First-principles data

Calculations on In₂O₄SiZn in C2/m, monoclinic with r2SCAN yield a crystallographic density D_x of 6.643 g/cm^3, a ⟨d_NN⟩ of 1.943 angstrom, a cell length a of 12.95 angstrom, a lattice parameter b of 2.876 angstrom, a c-axis length of 5.229 angstrom and a β (conventional cell) of 96.40 deg.

With r2SCAN, we obtain for Ge₄N₈SiZr in I4̄, tetragonal a crystallographic density D_x of 5.257 g/cm^3, a ⟨d_NN⟩ of 1.819 angstrom, a cell length a of 6.925 angstrom, a c-axis length of 6.875 angstrom and an average distance from the Zr site to its 4 nearest neighbors of 2.006 angstrom.

Calculations on CaFeO₆Si₂ in C2/c, monoclinic (collinear AFM, moments changing sign from one (001) plane to the next) with r2SCAN yield a crystallographic density D_x of 3.656 g/cm^3 and a ⟨d_NN⟩ of 1.735 angstrom. When CaFeO6Si2 (hedenbergite (diopside type), C2/c) is measured, the density is 3.632 g/cm³ (298 K, X-ray diffraction).

Calculations on In₃P₅Sc₂ in R3̄m, rhombohedral with r2SCAN yield a crystallographic density D_x of 4.862 g/cm^3, a ⟨d_NN⟩ of 2.710 angstrom, a cell length a of 3.854 angstrom, a c-axis length of 46.93 angstrom and an average distance from the Sc site to its 6 nearest neighbors of 2.696 angstrom.

Calculations on AuPd₄ in Immm, orthorhombic with r2SCAN yield a crystallographic density D_x of 13.40 g/cm^3, a ⟨d_NN⟩ of 2.759 angstrom, a cell length a of 2.802 angstrom, a lattice parameter b of 3.927 angstrom, a c-axis length of 14.03 angstrom and a shortest Au nearest-neighbor distance of 2.802 angstrom.

Calculations on dichromium phosphide in Pnma, orthorhombic with PBEsol yield a crystallographic density D_x of 6.516 g/cm^3, a ⟨d_NN⟩ of 2.278 angstrom, a cell length a of 5.651 angstrom, a lattice parameter b of 3.575 angstrom, a c-axis length of 6.809 angstrom and a first-shell ⟨d⟩ at the Cr site of 2.596 angstrom.

With r2SCAN, we obtain for S₂SeSn₂Zn in Cmc2₁, orthorhombic a crystallographic density D_x of 4.373 g/cm^3, a ⟨d_NN⟩ of 2.428 angstrom, a cell length a of 11.54 angstrom, a lattice parameter b of 9.512 angstrom, a c-axis length of 6.169 angstrom and an average distance from the Sn site to its 4 nearest neighbors of 2.865 angstrom.

With r2SCAN, we obtain for LaOScSe₂ in P4/nmm, tetragonal a crystallographic density D_x of 5.308 g/cm^3, a ⟨d_NN⟩ of 2.497 angstrom, a cell length a of 4.000 angstrom, a c-axis length of 13.99 angstrom and an average distance from the Sc site to its 6 nearest neighbors of 2.783 angstrom.